Computed values

We ran PET-OMAD-S (machine-learned potential) on WSO2 (P4/mmm) (remark: doubtful: the cell and its end members may not have kept one structure) and found that its energy of mixing from WO3 and WS3 in the Pm-3m structure is 4.503 meV/atom.